{"formula": "TiTaNiAu", "sg": "P4mm", "xc": "DFT (PBEsol)", "C13 [GPa]": 152.4, "C33 [GPa]": 268.3, "C44 [GPa]": 109.4, "Drude plasma energy ħω_p averaged over directions [eV]": 4.308, "Drude plasma frequency for light polarized in the basal plane [eV]": 4.678, "intraband plasma frequency ωp (E ∥ c) [eV]": 3.452}
{"formula": "Cs4BeBi2", "sg": "R-3m, No. 166", "xc": "DFT (PBEsol)", "C13 [GPa]": 4.91, "C33 [GPa]": 26.86, "C44 [GPa]": 3.32, "Poisson's ratio from the Hill-averaged bulk and shear moduli": 0.318, "longitudinal sound speed in the polycrystalline material [km/s]": 1.924, "polycrystalline shear wave velocity [km/s]": 0.994}
{"formula": "Sr2ZnO2Cl2", "sg": "I4/mmm, No. 139", "xc": "BLYP", "C13 [GPa]": 23.42, "C33 [GPa]": 40.93, "C44 [GPa]": 22.21, "Poisson's ratio from the Hill-averaged bulk and shear moduli": 0.252, "longitudinal sound speed in the polycrystalline material [km/s]": 4.429, "polycrystalline shear wave velocity [km/s]": 2.550}
{"formula": "CaScSeS", "sg": "R3m, No. 160", "xc": "DFT (PBEsol)", "C13 [GPa]": 52.00, "C33 [GPa]": 127.2, "C44 [GPa]": 65.56, "Poisson's ratio from the Hill-averaged bulk and shear moduli": 0.230, "longitudinal sound speed in the polycrystalline material [km/s]": 6.006, "polycrystalline shear wave velocity [km/s]": 3.556}